Computed values

According to PET-MAD-S 1.6 (machine-learned potential), triclinic TiTa₂Si₄Ge₂ [P1] has a volume of 14.7 Å³/atom.
According to r2SCAN-L, a (110) slab of tetragonal Na₃BrI₂ [I4/mmm] (15.7-Å-thick slab) has a calculated band gap of 4.35 eV.
According to vdW-DF2, rhombohedral Zr₂TiVC₄ [R3m] has a calculated band gap of 0.00 eV.
At the HSEsol level, a neutral Si-on-Co antisite in LaIrCoSi2 [I-4m2] (25-atom cell) shows a density of states within about 0.4 eV of the Fermi level of 0.306 states/eV per atom.
At the SevenNet-0 (machine-learned potential) level, Na2MnH6 [Fm-3m] shows a volume of 10.4 Å³/atom.
At the BLYP level, monoclinic CoPdPt₂Cu₁₀ [Pm] shows a magnetic moment of 0.11 μB/atom.
According to vdW-DF2, the Zr(La) defect in tetragonal LaIrPdAs₂ [P4/nmm] (1/8 substitution) (remark: doubtful: it includes the strain energy of another functional's geometry) has a substitution energy of 2.83 eV.
At the r²SCAN level, D019 Ti3Sn [P63/mmc] shows a formation energy of -0.33 eV/atom.
At the r²SCAN level, the Al(Ge) defect (site 2 of 2) in monoclinic ordered Sn₀.₂₅Ge₀.₇₅O₂ [C2] (1/6 substitution) shows a substitution energy of -0.93 eV.
According to r2SCAN+SOC, Mo substituting for Ta in TaTi3Si2Ge2 [Pmm2] (1 in 4) (remark: doubtful: it includes the strain energy of another functional's geometry) has a substitution energy of 0.33 eV.
At the PBEsol level, a neutral Pd-on-Ag antisite (next to 3 Ag, 8 Au and 1 Pd) in PdAu7Ag4 [P-1] (24-atom cell, from the pure elements) shows a formation energy of -0.11 eV.
According to PBEsol, S substituting for Se in RbCo2Se2 [I4/mmm] (1 in 10) has a density of states within about 0.4 eV of the Fermi level of 0.841 states/eV per atom, a spin polarisation near the Fermi level of 24.05 %, a net spin moment of the cell of 8.999 μB and a largest spin moment on one atom of 0.896 μB.
According to PBEsol+U, a (001) slab of wolframite-type iron(III) vanadate [P2/c] (7.1-Å-thick slab) (remark: not the ground state) has a magnetic moment of 0.83 μB/atom.
At the BEEF-vdW level, the Cs(Ba) defect (12-fold site) in trigonal Ba₃SrNb₂O₉ [P3̄m1] (1/9 substitution) (remark: doubtful: it includes the strain energy of another functional's geometry) shows a substitution energy of 4.79 eV.
At the MACE-MPA-0 (machine-learned potential) level, monoclinic MnCo₂Ni₁₂ [C2/m] shows a shear modulus (Hill average) of 94.87 GPa, a Young's modulus (Hill average) of 245.7 GPa, a highest zone-centre vibration of the computed cell of 269.9 cm⁻¹, an energy of mixing from CoNi4 and MnNi4 in the R-3m structure of -6.007 meV/atom, a Poisson's ratio (Hill average) of 0.295 and a longitudinal speed of sound in a polycrystal of 6.088 km/s.
At the r²SCAN level, a (110) slab of tetragonal ordered Ta₀.₅Nb₀.₅Mo [P4/mmm] (9.0-Å-thick slab) shows a density of states within about 0.2 eV of the Fermi level of 0.867 states/eV per atom.
At the SevenNet-l3i5+D3(BJ) (machine-learned potential) level, Nb2CSTe [P3m1] shows an elastic constant C44 of 3.00 GPa and a Poisson's ratio (Hill average) of 0.367.
At the HSE06 level, a (101̄0) slab of rhombohedral TaW₆ [R3̄] (3.4-Å-thick slab) shows a work function of 4.68 eV.
According to PBEsol, orthorhombic VCr₇Fe [Fmm2] has a magnetic moment of 0.06 μB/atom.
According to PBEsol, the (110) surface of Sc3Se [I-4] (7.8 Å film) has a mean distance to the nearest neighbour of 2.746 Å, a distance between the film's outermost nuclei of 5.930 Å and a shortest distance between two atoms of 2.660 Å.
According to HSE06, the Pb(Ru) defect in CsCl-type TiRu (with 6.25% lead) has a density of states within about 0.4 eV of the Fermi level of 0.226 states/eV per atom.
According to SevenNet-0 (machine-learned potential), orthorhombic Ca₆Pd₅Ag [Cmmm] (remark: without LO-TO splitting) has a highest zone-center phonon of 204 cm-1.
According to r2SCAN+SOC, the (11-20) surface of MgSc4AgZn2 [R-3m] (7.2 Å film) has a density of states within about 0.2 eV of the Fermi level of 1.088 states/eV per atom.
According to MACE-MPA-0 (machine-learned potential), orthorhombic Co₅GaC₂ [Immm] (remark: not the ground state) has a formation energy of -0.02 eV/atom.
According to HSE06, the Vac(Si)[0] defect in tetragonal ScNb₂Si₂ [P4/mbm] (30 atoms per supercell, pure elements as reference) (remark: doubtful: it includes the strain energy of another functional's geometry) has a formation energy of 4.08 eV.
At the HSE06 level, a neutral As vacancy (next to 3 Ni) in Sr2NiCuAs2 [P-6m2] (24-atom cell) (remark: doubtful) shows a density of states within about 0.4 eV of the Fermi level of 0.262 states/eV per atom.
According to GW (G0W0@r2SCAN), HfGe6C7 [Imm2] has a calculated band gap of 1.86 eV.
At the HSE06 level, the Vac(Au)[0] defect in tetragonal SrAuZnSi₂ [I4̄m2] (25-site supercell) shows a density of states within about 0.4 eV of the Fermi level of 0.211 states/eV per atom.
At the PBEsol level, a (100) slab of tetragonal MgVGe [P4/nmm] (3.8-Å-thick slab) shows a surface energy of 1.61 J/m2.
According to HSE06, monoclinic MgHgZn₂Te₂Se₂ [C2] has a density of 5.629 g/cm³, a mean distance to the nearest neighbour of 2.571 Å, a lattice constant a of 13.74 Å, a lattice constant b of 6.060 Å, a lattice constant c of 6.073 Å and a β of the conventional cell of 116.2 °.
At the HSE06 level, a (101̄0) slab of trigonal IrPd₂Te₆ [P3̄1m] (12.3-Å-thick slab) shows a work function of 4.87 eV.
At the LDA level, the (010) surface of BeZnS2 [Pmc21] (6.3 Å film) shows an electron affinity of 3.28 eV.